Computed values

Q: What does GGA-PBEsol give for TiZrN₂O in C2/m?
A: The K0 is 192 GPa.

Task: estimate the GGA-PBEsol result for W₂InYO₈ in P3̄m1.
Answer: K0 33 GPa

Task: estimate the GGA-PBEsol result for TiWTa₂C₄ in Cmmm.
Answer: K0 336 GPa

Q: What does MACE-MPA-0 (machine-learned potential) give for Hf₂CGe in R3m?
A: The K0 is 158 GPa.

Q: What does PET-MAD-S 1.6+D3(BJ) (machine-learned potential) give for PtNa₂I₂Br₄ in P1̄?
A: The K0 is 18 GPa.

Q: What does PET-OMat-S (machine-learned potential) give for InB₃As₂Sb₂ in C2?
A: The K0 is 84 GPa.

Task: estimate the GGA-PBEsol result for HfZr4Ag in P4/mmm.
Answer: K0 105 GPa

Q: What does PET-OMat-S (machine-learned potential) give for Ca₃LaSrBa in I4/mmm?
A: The K0 is 15 GPa.

Q: What does PET-MAD-S 1.6 (machine-learned potential) give for InAl₃Si₂S₂ in C2?
A: The K0 is 65 GPa.

Q: What does PET-OMat-S (machine-learned potential) give for AlYO₃ in Pmc2₁?
A: The K0 is 147 GPa.
In experiments on AlYO3 (Pnma), the bulk modulus is 192 GPa.

Task: estimate the GGA-PBEsol result for Ga₅IrTi in P4/mmm.
Answer: K0 123 GPa

Q: What does SG4 give for SnSc₂Mg in P4/mmm?
A: The K0 is 68 GPa.

Task: estimate the MACE-MPA-0 (machine-learned potential) result for LaThN2I in P21/m.
Answer: K0 30 GPa

Task: estimate the PET-OMAD-S (machine-learned potential) result for CsNaS in P-6m2.
Answer: K0 21 GPa

Q: What does GGA-PBEsol give for InAuMg₂ in P4/mmm?
A: The K0 is 67 GPa.

Q: What does PET-OMat-S (machine-learned potential) give for Zr3CoNi2Ga3 in P-62m?
A: The K0 is 138 GPa.

Q: What does GGA-PBEsol give for Pt₃Ca₂Si in R3̄m?
A: The K0 is 138 GPa.

Q: What does GGA-PBEsol give for Mg6CdO7 in Immm?
A: The K0 is 157 GPa.

Task: estimate the PET-OMat-S (machine-learned potential) result for AgMgCo₂Hf₈ in I4/mmm.
Answer: K0 106 GPa

Q: What does GGA-PBEsol give for CuPt₂Hf in P4/mmm?
A: The K0 is 218 GPa.

Q: What does PET-OMAD-S (machine-learned potential) give for ScPO4 in P21/c?
A: The K0 is 213 GPa.

Task: estimate the GGA-PBEsol result for FeNbW in Imma.
Answer: K0 222 GPa

Task: estimate the GGA-PBEsol result for In₂CuPdAu₂ in C2.
Answer: K0 119 GPa

Task: estimate the GGA-PBEsol result for TaNaCs₂Te₂Se₂ in C2.
Answer: K0 13 GPa